Calculated properties

Task: estimate the PBEsol on HSE06 geometries result for the Zr-Ti pair (ZrHf–TiHf) in monoclinic hafnium(IV) oxide (P2₁/c) (charge +1, spin 1/2, about C1 symmetry, nucleus: Zr with 7 O at 2.03 to 2.24 Å, part of the defect, 2.24 Å from the atom with the most spin).
Answer: net spin on the atom (in its Voronoi cell) -0.010 electrons

Task: estimate the r²SCAN on HSE06 geometries result for the O-Mg pair (Oᵢ–Mg_{Si}) in 4H-carborundum (4H polytype, charge +1, spin 1/2, on the quasi-cubic site of Si, about C1 symmetry, nucleus: Si with 4 C at 1.86 to 1.88 Å, 1.86 Å from the atom with the most spin, the higher in isotropic coupling's size of 2 such).
Answer: net spin on the atom (in its Voronoi cell) -0.001 electrons

Task: estimate the HSE06 result for interstitial Be in diamond cubic Si (Fd-3m) (charge +1, spin 1/2, about D3d symmetry, nucleus: Si with 4 Si at 2.35 to 2.37 Å, 4.47 Å from the atom with the most spin, mean of 6 alike).
Answer: net spin on the atom (in its Voronoi cell) 0.005 electrons and net s spin on the atom (in its PAW sphere) 0.002 electrons

Q: What does PBEsol on HSE06 geometries give for an Au atom occupying a Hf lattice site (AuHf) in ordered Hf₀.₅Zr₀.₅O₂ (Pc) (polar orthorhombic phase, Hf and Zr in alternate (001) planes, charge -2, spin 1/2, about C1 symmetry, nucleus: Hf with 7 O at 2.05 to 2.26 Å, 3.68 Å from the atom with the most spin)?
A: The net spin on the atom (in its Voronoi cell) is 0.004 electrons.